B2GP-PLYP-D3(BJ)//ωB97X-D3(BJ) predicts that the process e⁻ + Cu(OH) → Cu⁻ + OH (DEA, gas phase) (remark: not checked against measurements) has a thermodynamic energy threshold E_thr at 0 K of 2.05 eV.